Computed values

amorphous In-Ga-Zn-O (In:Ga:Zn = 1:2:1), O atom (bonded to 1 In and 3 Ga at 1.84 to 2.52 Å), sample 2, generated by quenching, no defect introduced
functional: LAK on r²SCAN geometries
remark: such values missed their lab check; a learned potential made the glass
C_Q(¹⁷O): 3.83 MHz

amorphous In-Ga-Zn oxide (In:Ga:Zn = 3:1:2), O atom (neighbours Zn at 1.98 Å (which has 4 O), Ga at 2.01 Å (5 O), In at 2.14 Å (5 O), In at 2.37 Å (4 O); 2.31 Å from the defect) at an O vacancy holding one H (charge -1; as H on metal; the missing O was bonded to 2 In and 2 Zn; nearest metals In at 1.3 Å, In at 1.7 Å, In at 2.8 Å, Zn at 3.8 Å and Ga at 3.8 Å)
functional: LAK on r²SCAN geometries
remark: such values missed their lab check; a learned potential made the glass; metals trap two of the electrons, and in HSE06 such forms are almost never as stable as charge +1
C_Q(¹⁷O): -2.07 MHz
asymmetry parameter η of the electric field gradient tensor: 0.53